Simulation summary

Compound	Space group	observed	Method	Formation energy [eV/atom]
In3Te2	P-3m1	-	r2SCAN+rVV10	-0.2
NiRuP6	C2/m	-	r2SCAN	-0.5
orthorhombic PtGe2 (platinum digermanide)	No. 64	-	r2SCAN	-0.2
monoclinic Mg3W2N6	No. 12	-	r2SCAN	-0.8
Sc3Rh4Al	R-3m	-	r2SCAN	-1.1
Tl2ThTe3	C2/m	-	r2SCAN	-1.0
Zn2(NH2)F3	Amm2	-	r2SCAN	-1.6
orthorhombic Pt3Ga2Si4	No. 59	-	r2SCAN	-0.5
tetragonal NH4AgMg2F6	No. 121	-	HSE06	-2.1
orthorhombic Cu2GeSe3	Imm2	formation enthalpy -173.9 kJ/mol (298 K, EMF)	r2SCAN	-0.3
orthorhombic FeNi3	No. 65	-	r2SCAN	-0.1
orthorhombic LaZn3Al2	No. 65	-	r2SCAN	-0.4
trigonal Pd4SbTe6I	No. 156	-	r2SCAN+rVV10	-0.3
OsSbAs	Pmn21	-	r2SCAN+rVV10	-0.2
monoclinic EuMg3(BF4)8	No. 12	-	r2SCAN+rVV10	-3.3
tetragonal AlGe3V8O16	No. 115	-	r2SCAN	-2.3